Computed values

At the r²SCAN level, Cr2IrRh6 (#12) shows a mean field temperature of 387 K and a Curie Weiss temperature of 384 K.

At the r²SCAN level, Co4NiS8 (#216) (remark: The state that began with all its spins parallel has lost its moments, and lies 3.7 meV per spin above this order in r2SCAN, which is far less than parallel spins do in the model. So its spins don't follow the model, and none of these values can be relied on) shows a mean field temperature of 79 K, a Curie Weiss temperature of -157 K and a fastest magnon speed of 46 km/s.

According to r²SCAN, FeLa3NiS7 (#173) has a mean field temperature of 171 K and a magnon bandwidth of 48 meV.

According to r²SCAN, Al3BaBr12 (#161) has a mean field temperature of 35 K, a Curie Weiss temperature of 32 K, a magnon bandwidth of 205 meV, a spin wave stiffness of 334 meV Å² and an exchange stiffness of 0.20 pJ/m.

At the r²SCAN level, RbK2(CO3)2 (R-3m) shows a mean field temperature of 149 K, a Curie Weiss temperature of 149 K, a magnon bandwidth of 674 meV, a spin wave stiffness of 88 meV Å² and an exchange stiffness of 0.19 pJ/m.

At the r²SCAN level, MgMnO2 (Fd-3m) shows a mean field temperature of 102 K, a Curie Weiss temperature of -300 K, a magnon bandwidth of 22 meV, a fastest magnon speed of 4.1 km/s and a slowest magnon speed of 2.9 km/s.

In the lab, TlCr3S5 (phase not stated) shows a Curie-Weiss temperature of -259 K (powder, magnetic susceptibility). At the r²SCAN level, TlCr3S5 (C2/m) shows a mean field temperature of 247 K, a Curie Weiss temperature of 4.8 K and a magnon bandwidth of 65 meV.

At the r²SCAN level, F8InTi2 (#71) shows a mean field temperature of 172 K.

According to r²SCAN, Al3Ti5Zn (#193) has a mean field temperature of 122 K, a magnon bandwidth of 218 meV and a fastest magnon speed of 23 km/s.

At the r²SCAN level, Cu3Ni (#65) shows a mean field temperature of 145 K and a Curie Weiss temperature of 144 K.

According to r²SCAN, CsPb3Cu4Cl12 (R32) has a mean field temperature of 35 K, a Curie Weiss temperature of 35 K, a magnon bandwidth of 105 meV, a spin wave stiffness of 553 meV Å² and an exchange stiffness of 0.36 pJ/m.

At the r²SCAN level, Fe2TiSn (P4/mmm) shows a mean field temperature of 1070 K, a Curie Weiss temperature of 1070 K, a spin wave stiffness of 580 meV Å² and an exchange stiffness of 16 pJ/m.